DFT results

rev-vdW-DF2 predicts that the band of the symmetric N-H stretch of weakly hydrogen-bonded NH2 bonded to Si (one mode per cell) at the reacting site after the step N-H* + N-HfCl3* → (N)2HfCl2* + HCl (earlier: HfCl4 binds at N-H and loses Cl as HCl) on β-Si3N4(0001) with 6.0 NH2/nm² and 6.0 NH/nm² (1.5 nm² surface cell) (remark: such values missed their lab check in r2SCAN+rVV10; the product may have lower forms) has a harmonic vibrational frequency of 3447 cm-1.
r2SCAN+rVV10 gives the band of the antisymmetric C-H stretch of CH3 bonded to N (the higher in wavenumber of 2 such; 5 modes per cell) at the reacting site after the step O-H* + Mo(NMe2)4 → O-Mo(NMe2)3* + HNMe2 on α-cristobalite SiO2(101) with 4.9 single silanols per nm² (1.6 nm² cell) (remark: such values missed their lab check in r2SCAN+rVV10; the product may have lower forms) a mean harmonic wavenumber weighted by IR intensity of 3102 cm-1, a ν_anh (Morse estimate) of 2971 cm-1 and a harmonic wavenumber after deuteration (H → D) of 2296 cm-1.